Calculations on Ba2TiRuO6 (space group P4/mmm) (P4/mmm order with 67% unlike pairs) with DFT-HSE06 (remark: doubtful: it includes the strain energy of another functional's geometry) yield an energy per atom referenced to the Fm-3m atomic arrangement of 69.23 meV atom⁻¹. Calculations on CrWZr10 (space group P-1) (-1.6% biaxial strain in the (001) plane) with DFT-r2SCAN yield a strain perpendicular to the (001) plane of 1.628 %.